Simulation summary

Formula	Symmetry	expt.	Method	Result
delta-MoN	P63mc	a = 5.725, c = 5.608 Å (hexagonal, N superlattice); MoN (hexagonal): density 9.18 g/cm³ (theoretical (full) density)	PBEsol	a 5.684 Å; c-axis lattice parameter 5.620 Å; mass per unit volume 9.289 g cm⁻³; mean distance to the closest neighbouring atom 2.131 Å
Na₂MoO₂Te₂	C2/c	-	r²SCAN	softest optical mode frequency at q = 0 (negative if unstable) 31.09 cm-1; average high-frequency dielectric constant 4.512; polarization-averaged long-wavelength refractive index 2.124